DFT results

Crystal	Symmetry	System	Method	Remark	Specific surface energy [J/m2]
PdSrSi3(100) slab	I4mm	t_film = 10.7 Å	LDA	doubtful: it includes the strain energy of another functional's geometry	1.06